DFT results

Q: What does SOGGA give for Pb2SnZnTe4 (space group P4/mmm)?
A: The enthalpy of formation is -0.2 eV/atom.

Task: estimate the optPBE-vdW result for Rh3Co2 (space group R-3m, no. 166).
Answer: enthalpy of formation 0.1 eV/atom

Task: estimate the HSE06 result for Pb2Sn2TeSSe2 (space group Cm, no. 8) (remark: doubtful: it includes the strain energy of another functional's geometry).
Answer: enthalpy of formation -0.4 eV/atom

Task: estimate the LDA result for MnNi2 (space group Immm) (remark: not the ground state; doubtful: it includes the strain energy of another functional's geometry).
Answer: enthalpy of formation 0.0 eV/atom